Computed values

r2SCAN gives the (20-1) surface of Mg6TiO8 [C2/m] (remark: may be polar) a surface energy σ of 2.42 J/m².

r2SCAN+rVV10 predicts that a (110) slab of Li₄CuGa₂SbS₈ [#7] has a surface energy σ of 0.49 J/m².

r2SCAN gives the (100) surface of HfW2N4 [Pbcn] (remark: may be polar) a surface energy σ of 4.04 J/m².

r2SCAN+rVV10 gives the (0001) surface of Ta2WMo2O14 [R-3m] a surface energy σ of 0.27 J/m².

r2SCAN predicts that the (151) surface of PdPtHg2 [Cmcm] has a surface energy σ of 0.79 J/m².

r2SCAN predicts that a (001) slab of TaIr₄Si [#11] has a surface energy σ of 1.83 J/m².

r2SCAN+U+rVV10 gives a (1̄11) slab of Bi₂CuO₄ (copper bismuth oxide) [#2] a surface energy σ of 0.62 J/m².

r2SCAN gives a (111) slab of Ni₂B (dinickel boride) [#225] (NM calculation) a surface energy σ of 2.00 J/m².

r2SCAN predicts that the (0001) surface of NaCaBiWO6 [R3] (remark: may be polar) has a surface energy σ of 1.04 J/m².

r2SCAN gives the (10-10) surface of Pd8InB [P3m1] a surface energy σ of 1.57 J/m².

r2SCAN predicts that a (001) slab of Na₃YI₂Br₄ [#14] has a surface energy σ of 0.17 J/m².

r2SCAN gives a (0001) slab of Ti₅Ge₂Ta₂N₁₀ [#164] a surface energy σ of 0.06 J/m².

r2SCAN+rVV10 predicts that a (130) slab of LaCu₃ [#71] has a surface energy σ of 1.33 J/m².

r2SCAN+rVV10 gives a (010) slab of Na₂Li₂Ru₇Ga₂Al₆ [#63] a surface energy σ of 0.27 J/m².

r2SCAN gives a (211) slab of Cs₂SiI₆ [#225] a surface energy σ of 0.10 J/m².

r2SCAN gives a (101) slab of ordered Ta₀.₅Nb₀.₅ [#131] a surface energy σ of 2.40 J/m².

r2SCAN gives a (011) slab of LiCaLaTeO₆ [#7] (remark: perhaps lowered by a distortion) a surface energy σ of 0.90 J/m².

r2SCAN predicts that the (11-21) surface of Ta3IrAl2 [P6/mmm] has a surface energy σ of 2.42 J/m².

r2SCAN+rVV10 predicts that the (001) surface of BaSrMg4Mn2Rh3Pd4 [Cm] has a surface energy σ of 0.30 J/m².

r2SCAN predicts that a (100) slab of Sc₇Al₉O₂₄ [#8] has a surface energy σ of 1.81 J/m².

r2SCAN predicts that a (101̄3) slab of GaTaTe₂ [#187] (remark: perhaps lowered by a distortion) has a surface energy σ of 0.18 J/m².

r2SCAN+rVV10 predicts that a (0001) slab of GaS (gallium(II) sulfide) [#190] has a surface energy σ of 0.10 J/m².

r2SCAN+rVV10 gives a (100) slab of Na₇Mg₈CdOF₂₃ [#6] a surface energy σ of 0.90 J/m².

r2SCAN predicts that a (001) slab of ThZr₅C₂N₄ [#11] has a surface energy σ of 1.01 J/m².

r2SCAN predicts that a (100) slab of Sc₄HfSiO₄(AsO₄)₄ [#88] has a surface energy σ of 0.84 J/m².

r2SCAN predicts that a (102) slab of Al₄CON₂ [#121] has a surface energy σ of 2.35 J/m².

r2SCAN predicts that a (331) slab of ScCo₂Si [#225] has a surface energy σ of 2.04 J/m².

r2SCAN predicts that a (310) slab of LiAl₁₆Te₈S₁₆ [#8] has a surface energy σ of 0.49 J/m².

r2SCAN gives a (101̄) slab of Hf₂TiWC₄ [#10] a surface energy σ of 1.70 J/m².

r2SCAN predicts that the (110) surface of pyrochlore Lu2Ge2O7 [Fd-3m] has a surface energy σ of 1.44 J/m².

PBEsol predicts that a (001) slab of LaZn₃As₃ [#12] has a surface energy σ of 0.23 J/m².

r2SCAN predicts that a (111) slab of PdSiTe₂ [#122] has a surface energy σ of 0.16 J/m².